Calculated properties

r2SCAN run on SrLaMgTaO6(110) surface (Pc) finished: E_surf = 1.45 J m⁻²
r2SCAN run on Co7Ni3 (Amm2) finished: crystal density = 9.15 g/cc, energy above the lowest-energy combination of other phases = 22 meV/atom, E_coh = 4.70 eV atom⁻¹, density of states at the Fermi energy = 0.74 per eV per atom
r2SCAN run on Sc3SnN2 (P63/mmc) finished: G = 99 GPa, Young's modulus = 240 GPa
r2SCAN run on LiCaTa2O6F(010) surface (Imma) finished: E_surf = 1.64 J m⁻²
HSE06 run on ordered Cd0.5Zn0.5SnAs2 (I-4), temperature: 300 finished: relative weight of the four-phonon channel in the scattering of phonons that carry heat, from HSE06-based Boltzmann transport at 300 K = 11.6 %, Λ at κ_cum/κ_L = 0.5 (HSE06 phonon BTE, 300 K) = 304.0 nm
r2SCAN run on Nb4W3Mo2 (P-3m1) finished: bandwidth of hyperbolic dispersion = 0.00 eV, CIE 1976 a,b chroma = 2, L* colour parameter = 80.7, red–green coordinate a* = 2, b* = 1, minimum plasma energy over polarizations = 6.36 eV
AMSET without the carriers' screening of phonons (r²SCAN's bands fitted to HSE06's, with spin-orbit coupling) run on RhSnS (P21/c) finished: relative contribution of polar optical phonons to hole scattering in the pure crystal at 600 K = 94 %, AMSET peak σS² along the most favorable axis divided by σS² along the least favorable axis at equal p-type doping and 600 K = 1.3, maximum p-type power factor along the best axis at 600 K from AMSET = 68.0 μW/(cm K²), AMSET electrical conductivity at 600 K for a hole concentration of 10¹⁹ cm⁻³ = 149 S/cm, hole drift mobility μ computed using AMSET at a carrier density of 10¹⁹ cm⁻³ and 600 K = 92 cm2/V·s
r²SCAN+rVV10 run on In3Te2Se2 (C2/m) finished: formation energy = -0.51 eV atom⁻¹
r²SCAN, without spin-orbit coupling, over all directions run on HgGa4Sb4Te (R3m) finished: electron effective mass = 0.02 m0
r²SCAN+D4 run on NbO2I (Pnma) finished: V/N = 19.6 Å^3/atom
r²SCAN+U+rVV10 run on K3Mo2Br9 (P63/m) finished: net magnetic moment μ = 0.00 μB per atom
r²SCAN+rVV10 run on manganese (Im-3m) finished: largest atom-resolved magnetic moment = 3.81 μB, net magnetization = 0.00 T, magnitude of the spin polarization at the Fermi level = 0.00 %, energy gain of the FM state over the most stable alternative spin configuration = -268 meV per magnetic atom; vs measured: Mn (γ): ordered moment = 2.4 μB (for Mn, antiferromagnetic)
r²SCAN+U run on MgNi2W3O12(010) surface (P2/c) finished: E_vac − E_VBM = 6.97 eV
r2SCAN run on wurtzite MgTe (P63mc) finished: crystal density = 3.73 g/cc, energy above the lowest-energy combination of other phases = -526 meV/atom, E_coh = 3.05 eV atom⁻¹; vs measured: density = 3.85 g/cm³ (wurtzite); MgTe (phase not stated): cohesive energy = 2.86 eV per atom (heats of formation)
HSE06 run on InGa2AlO6 (C2/c) finished: HSE06 lattice thermal conductivity in the a direction at 300 K from the phonon BTE = 9.84 W/m-K, lattice thermal conductivity along the b axis at 300 K from the Boltzmann transport equation with HSE06 = 11.41 W/m-K, HSE06 lattice thermal conductivity κ_lat in the c direction at 300 K from the phonon Boltzmann equation = 15.59 W/m-K, Λ at κ_cum/κ_L = 0.5 (HSE06 phonon BTE, 300 K) = 109.5 nm, isotopically pure mean κ_L at 300 K (HSE06, BTE) = 12.41 W/m-K, relative weight of the four-phonon channel in the scattering of phonons that carry heat, from HSE06-based Boltzmann transport at 300 K = 3.8 %
r²SCAN+rVV10, quasi-harmonic to first order run on Sc4Sb3Te (Pm-3m) finished: average linear thermal expansion coefficient at 300 K (dispersion-corrected r2SCAN) = 11.07 10⁻⁶/K, linear thermal expansivity α averaged from 300 K to 1000 K using the r2SCAN meta-GGA = 11.6 10⁻⁶/K, r2SCAN Grüneisen parameter γ at 300 K = 1.50, α_V B_T (300 K, r²SCAN) = 2.37 MPa/K
r2SCAN run on CuGaSnS4 (I-4) finished: max. principal κ_L (300 K, BTE, r2SCAN) = 12.05 W/m-K, r2SCAN isotope effect P = (κ_pure − κ_nat)/κ_nat on the lattice thermal conductivity at 300 K = 2.44 %
r2SCAN run on RbGeB3O7(010) surface (Pna21) finished: E_vac − E_VBM = 6.31 eV
r²SCAN+rVV10 run on BaCdSbF (P4/nmm) finished: bulk modulus = 46 GPa
r2SCAN run on Sr2Mg3H10 (C2/m) finished: calculated Kane energy parameter of the lowest vertical band-to-band transition = 0.01 eV
r2SCAN run on Rb3AuGe4 (Pmmn) finished: net magnetic moment μ = 0.00 μB per atom
HSE06 run on MgPtAu2O4 (P2/m) finished: calculated band gap E_g = 0.84 eV
r2SCAN run on CaNi2Ge2 (I4/mmm) finished: spectrally averaged (400–700 nm) volume-normalised absorption of a small nanosphere in water = 22.1 μm² per μm³
r²SCAN+rVV10 run on ordered HgSe0.75S0.25(114) surface (P-4m2) finished: E_surf = 0.32 J m⁻²
Ziman's formula (on r²SCAN's electron-phonon coupling, with PBEsol's spin-orbit correction) run on Hf3N (R-3c) finished: r2SCAN phonon-limited temperature coefficient of resistivity α at 300 K with any correction for spin-orbit coupling = 0.379 % per K
HSEsol run on InAsS (P21/m) finished: V/N = 21.3 Å^3/atom
r2SCAN run on Ta3Sn (Pm-3n), (210) surface finished: work function φ = 4.32 eV
r2SCAN run on Fe5Si(01-11) surface (P-3m1) finished: work function φ = 4.00 eV
r2SCAN run on CuV2O6 (P-1), (101) surface finished: E_vac − E_VBM = 7.41 eV
r2SCAN run on Hf7SiO16 (P1) finished: formation energy = -3.62 eV atom⁻¹
r²SCAN+rVV10 run on TiTe3 (P21/m) finished: ω_p (E ∥ a) = 5.71 eV, Drude plasma frequency for E ∥ b = 2.60 eV, plasma frequency ω_p along c = 1.17 eV, ω_p (maximum over directions) = 5.71 eV
r2SCAN run on Nb2Si (I4/mcm) finished: minimum over directions of the phonon-limited resistivity ρ at 300 K (r2SCAN, with SOC correction if any) = 30.36 μΩ·cm